| crystal | symmetry | functional | result |
|---|---|---|---|
| ZnPt$_2$Zr | Fm$\bar{3}$m, No. 225 | DFT-r2SCAN | unscreened plasma energy of free electrons 6.20 eV; lowest plasmon 13.34 eV; plasmonic quality −ε1/ε2 at 633 nm 0.76; sunlight absorbed by an opaque piece 35 %; daylight through a 10 nm film 53 %; mean interband ε2 from 800 to 2500 nm 40 |
| Pd$_8$Sc$_2$P | Immm, No. 71 | DFT-r2SCAN | unscreened plasma energy of free electrons 3.24 eV; least unscreened plasma energy over polarisations 2.52 eV; lowest plasmon 9.32 eV; sunlight absorbed by an opaque piece 46 %; daylight through a 10 nm film 22 %; width of hyperbolic range 0.00 eV |
| SnZn$_8$Au$_6$ | R$\bar{3}$, No. 148 | DFT-r2SCAN | unscreened plasma energy of free electrons 5.27 eV; least unscreened plasma energy over polarisations 4.68 eV; lowest plasmon 11.24 eV; plasmonic quality −ε1/ε2 at 633 nm 0.62; sunlight absorbed by an opaque piece 29 %; daylight through a 10 nm film 21 % |
| BaZn6Ga12 | R-3m | DFT-r2SCAN | unscreened plasma energy of free electrons 5.29 eV; least unscreened plasma energy over polarisations 5.05 eV; lowest plasmon 12.58 eV; plasmonic quality −ε1/ε2 at 633 nm 1.4; sunlight absorbed by an opaque piece 17 %; daylight through a 10 nm film 13 % |
| SnPt$_{15}$Mg$_4$ | P4/mmm, No. 123 | DFT-r2SCAN | unscreened plasma energy of free electrons 4.42 eV; least unscreened plasma energy over polarisations 3.34 eV; lowest plasmon 19.65 eV; plasmonic quality −ε1/ε2 at 633 nm 0.21; sunlight absorbed by an opaque piece 34 %; daylight through a 10 nm film 15 % |
| KAu4Sn6 | Fddd | DFT-r2SCAN | unscreened plasma energy of free electrons 3.64 eV; least unscreened plasma energy over polarisations 2.28 eV; lowest plasmon 11.85 eV; plasmonic quality −ε1/ε2 at 633 nm 0.39; sunlight absorbed by an opaque piece 33 %; daylight through a 10 nm film 21 % |
| SnMgEr | I4/mmm, No. 139 | DFT-r2SCAN | unscreened plasma energy of free electrons 3.22 eV; least unscreened plasma energy over polarisations 2.21 eV; lowest plasmon 13.79 eV; sunlight absorbed by an opaque piece 50 %; daylight through a 10 nm film 27 %; width of hyperbolic range 0.00 eV |
| PdRhLa$_2$ | C2/m, No. 12 | DFT-r2SCAN | unscreened plasma energy of free electrons 4.15 eV; least unscreened plasma energy over polarisations 3.76 eV; lowest plasmon 10.58 eV; sunlight absorbed by an opaque piece 46 %; daylight through a 10 nm film 21 %; width of hyperbolic range 0.00 eV |
| IrLa$_6$Se$_3$S$_2$ | C2/m, No. 12 | r²SCAN+rVV10 | unscreened plasma energy of free electrons 2.36 eV; least unscreened plasma energy over polarisations 1.98 eV; lowest plasmon 11.73 eV; sunlight absorbed by an opaque piece 56 %; daylight through a 10 nm film 72 %; width of hyperbolic range 0.00 eV |
| Ir12In2Si7 | P-6 | DFT-r2SCAN | unscreened plasma energy of free electrons 1.47 eV; least unscreened plasma energy over polarisations 1.40 eV; lowest plasmon 23.40 eV; sunlight absorbed by an opaque piece 45 %; daylight through a 10 nm film 22 %; width of hyperbolic range 0.00 eV |
| YCoSiN | P4/nmm | DFT-r2SCAN | unscreened plasma energy of free electrons 3.49 eV; lowest plasmon 17.95 eV; sunlight absorbed by an opaque piece 64 %; daylight through a 10 nm film 45 %; width of hyperbolic range 0.00 eV; mean interband ε2 from 800 to 2500 nm 6.1 |
| AlNiDy | P$\bar{6}$2m, No. 189 | DFT-r2SCAN | unscreened plasma energy of free electrons 3.83 eV; least unscreened plasma energy over polarisations 2.91 eV; lowest plasmon 15.01 eV; sunlight absorbed by an opaque piece 40 %; daylight through a 10 nm film 22 %; width of hyperbolic range 0.00 eV |
| CuY$_2$Sb$_4$ | P$\bar{4}$m2, No. 115 | r²SCAN+rVV10 | unscreened plasma energy of free electrons 5.18 eV; least unscreened plasma energy over polarisations 2.17 eV; lowest plasmon 15.22 eV; sunlight absorbed by an opaque piece 43 %; daylight through a 10 nm film 37 %; width of hyperbolic range 0.21 eV |
| PdIrTi$_6$ | I4/mmm, No. 139 | DFT-r2SCAN | unscreened plasma energy of free electrons 3.41 eV; least unscreened plasma energy over polarisations 2.56 eV; lowest plasmon 10.45 eV; plasmonic quality −ε1/ε2 at 633 nm 0.19; sunlight absorbed by an opaque piece 39 %; daylight through a 10 nm film 25 % |
| InPt$_4$Sr$_2$Sb$_3$ | P$\bar{4}$m2, No. 115 | DFT-r2SCAN | unscreened plasma energy of free electrons 4.58 eV; least unscreened plasma energy over polarisations 3.75 eV; lowest plasmon 13.16 eV; plasmonic quality −ε1/ε2 at 633 nm 0.20; sunlight absorbed by an opaque piece 42 %; daylight through a 10 nm film 35 % |
| Ga$_3$In$_2$ | Fdd2, No. 43 | DFT-r2SCAN | unscreened plasma energy of free electrons 6.47 eV; least unscreened plasma energy over polarisations 5.86 eV; lowest plasmon 12.36 eV; plasmonic quality −ε1/ε2 at 633 nm 1.5; sunlight absorbed by an opaque piece 15 %; daylight through a 10 nm film 10 % |